At the HSE06 ΔSCF on r2SCAN geometries level, a Ga atom (neighbours O at 1.81, 1.85 and 1.86 Å; H at 1.62 Å; nearest metal Ga at 2.95 Å; 1.62 Å from the defect) at an O vacancy holding two H (charge 0; as two H on metals; the missing O was bonded to 3 Ga and 1 Zn; nearest metals Ga at 1.7 Å, Ga at 2.0 Å, Ga at 2.4 Å, Zn at 2.7 Å and Ga at 3.5 Å) in a-In–Ga–Zn–O with cation ratio In:Ga:Zn = 1:4:1 (remark: not checked against measurements; a learned potential made the glass) shows a Ga 2p binding energy relative to the average for gallium in the defect-free film of -0.05 eV. At the rev-vdW-DF2 level, the band of the symmetric Si-C stretch of CH3 bonded to Ru and Si (one mode per cell) at the reacting site before the step SiMe3* → SiMe2* + Me* (earlier: SiMe3(NMe2) dissociates at its bond to NMe2) on Ru(0001) with no preadsorbed species (simulation cell of 1.0 nm²) (remark: not checked against measurements) shows a per-cell infrared absorption intensity for light polarized normal to the surface of 0.9 km/mol. At the r2SCAN + transition-state theory with a kT/h prefactor level, an In DB (neighbors: 2 As, 1 O) near the Al₂O₃/InAs(001) interface (In-terminated InAs) (0.7 Å into the InAs from interface 2, the lower cation-terminated (001) face of InAs against Al2O3, total charge +1, reaction: In-H + H in a bond of the channel → bare In + H2) (remark: one path at one site in one model; not checked against measurements) shows a log10 of the ZPE-corrected forward rate constant in s⁻¹ at 125 °C of 5.9, a log10 of the ZPE-corrected forward rate constant in s⁻¹ at 400 °C of 9.0, a base-10 logarithm of the reverse rate constant (s⁻¹) including zero-point energy at 125 °C of -3.6 and a base-10 logarithm of the reverse rate constant (s⁻¹) including zero-point energy at 400 °C of 3.4. At the HSE06 on r2SCAN geometries level, an O atom (bonded to 1 In and 2 Ga; 2.76 Å from the defect) at interstitial H (charge -1; as H on metal; nearest metals Ga at 1.5 Å, Ga at 1.9 Å, Ga at 2.8 Å, In at 3.0 Å and Ga at 3.1 Å) in amorphous indium gallium oxide with an atomic In:Ga ratio of 1:2 (remark: such values missed their lab check; a learned potential made the glass; usually not the lowest form at this charge) shows a NQCC C_Q for ¹⁷O of 5.36 MHz. According to PBEsol, a lone aluminum adatom at a B step on Al(111) whose edge has magnesium in every second site (remark: the added element's arrangement is assumed) has an energy at the lower step edge relative to the terrace of -0.596 eV. At the LAK on r2SCAN geometries level, an In atom (bonded to 5 O at 2.05 to 2.39 Å) in amorphous In-Zn oxide (In:Zn = 1:2) (defect-free, quenched sample 6) (remark: such values missed their lab check, which had only other elements; a learned potential made the glass) shows a C_Q (e²qQ/h) of ¹¹⁵In of 250 MHz. According to B3LYP-D4/C-PCM with no outer waters, aqueous [Ru(C2H4NO2)(OH)(H2O)3] (octahedral, singlet, ligand bound by 1 amine N and 1 carboxyl O; ligand, in any protonation state: glycinate) has an O–H bond length of the H with the most positive partial charge of 0.970 Å, a zero-point energy (ZPE) of 414.0 kJ/mol and a coordination number of the Ru center of 6. According to PBEsol on r2SCAN geometries, an extra Ag atom in hydrogenated amorphous carbon (a-C:H) with 36% H (Fermi level at mid-gap) (remark: not checked against measurements; the glass is a bond-switching model) has a most stable charge state of 1 e. According to ωB97X-D3(BJ), the gas-phase protolysis MoO2(acac)2 + CH3OH → MoO2(CH3O)(acac) + Hacac (Hacac: acetylacetone (enol), acac: acetylacetonate) has a r(Mo–O) of the reacting bond in the first reactant of 2.00 Å, a Mayer bond order of the first reactant's reacting molybdenum–oxygen bond of 0.95, a Mo partial charge in the first reactant (Hirshfeld scheme) of 0.93 e, a separation between the H and O atoms of the second reactant's reacting bond of 0.96 Å and a MBO of the reacting H–O bond in reactant 2 of 0.98. According to r2SCAN+rVV10, the reaction O-W(NtBu)2(NMe2)* + H → O-W(NtBu)2(NMeCH2)* + H2 (hydrogen abstraction by a radical; following O-H* + W(NtBu)2(NMe2)2 → O-W(NtBu)2(NMe2)* + HNMe2; the grafted W is bonded to one O of the surface) on hydroxylated α-cristobalite SiO₂(101) (single silanols, 4.9 OH/nm²) (simulation cell of area 1.63 nm²) (remark: not checked against measurements) has a transition-state energy above the adsorbed reactants of 0.03 eV, a ΔE‡ relative to separated reactants of -0.03 eV, an E(TS) − E(adsorbed products) of 0.67 eV and an overall activation energy (maximum energy increase from any state to any later state, including desorption) of 0.05 eV. According to PBE0-D3(BJ)/SMD//B3LYP-D4, Si–Ge bond cleavage in SiH₂(OH)-Ge(SiH₃)₃ (a cluster model of SiGe) by HF₂⁻ in aqueous solution (plus 3 explicit H2O, etchant conc. 1 M, proceeding associatively) (remark: this method missed its lab check; rough, as its top isn't a saddle; ωB97M-V's barriers for Ge and SiGe are far above those from measured etch rates) has a maximum Gibbs energy rise from the reactants or any minimum to a later transition state at 25 °C of 45.2 kJ/mol and a log10 k (Eyring, per bond, k in s⁻¹, 25 °C, 1 M etchant) of 4.9. According to ωB97M-V//ωB97X-D3(BJ), the silyl-transfer reaction In(CH₃)₃ + Si₂Cl₆ → In(SiCl₃)(CH₃)₂ + SiCl₃CH₃ in the gas phase (remark: not checked against measurements; a lower saddle may exist) has a 298 K enthalpy of the transition structure for elementary step 2 of 2 on the singlet PES relative to infinitely separated reactants of 38.3 kJ/mol. At the r2SCAN ΔSCF on r2SCAN+rVV10 geometries level, a surface Zr atom (bonded to 6 O, and to Cl of the adsorbate; 1.5 Å below the adsorbate-free surface's top heavy atom) beside intact adsorbed AlMe2Cl on monoclinic ZrO₂(-111) hydroxylated to 4.5 bridged OH groups/nm² (coverage = 0.75/nm2) (remark: its lab check passed, but had no case like this; partly dissociated, with a bond stretched by over 18%; its calibration, in a metal, may not carry over; a bond of the surface opens; less sure for a transition metal in a compound) shows a Zr 3d5/2 BE (vs. E_vac of the adsorbate-free surface, one-point calibration to experiment) of 186.24 eV. According to LC-ωPBE-D3(BJ)/SMD//B3LYP-D4, the wet-etch step in which aqueous F⁻ breaks the W-O bond of the WO₃ cluster model WO₂(OH)-OWO₂OH (3 additional explicit waters, etchant concentration 1 mol/L, via initial coordination of the entering group to the metal) (remark: this method missed its lab check; includes the metal's uptake of water; the metal may hold too few waters; forms with a further bridge, which can be much lower, were left out) has a ΔG of the reactant complex vs. separated reactants (25 °C) of -43.6 kJ/mol, a ΔG_TS1 relative to the sum of the isolated reactants (W–F bond making, T = 25 °C) of -34.8 kJ/mol, a Gibbs free energy of the intermediate (bond intact, new non-water ligand on the metal) relative to the separated reactants at 25 °C of -72.2 kJ/mol and a Gibbs free energy of the product complex relative to the separated reactants at 25 °C of -46.6 kJ/mol. According to r2SCAN+rVV10//rev-vdW-DF2, Al(dmap)Cl adsorbed on Al-terminated NiAl(100) (dmap: 1-dimethylamino-2-propoxide) (remark: the same calculation in rev-vdW-DF2 missed its lab check) has an energy of formation with respect to Al(s), CH₄(g), H₂O(g), NH₃(g), HCl(g) and H₂(g) of 0.06 eV. At the r²SCAN level, wurtzite GaN with 8.33% Zn and 8.33% Ti on the cation sublattice ((0001) film, -2% biaxial strain, Ga₄₀Zn₄Ti₄N₄₈ SQS cell, homogeneous polarization switching via the h-BN-like structure) (remark: not checked against measurements) shows an activation barrier for ferroelectric switching of 566.7 meV per formula unit, an energy difference between the reversed and initial states at fixed dopant positions of 2.2 meV per formula unit and a Ps along c (ΔP/2) of 139.6 μC/cm².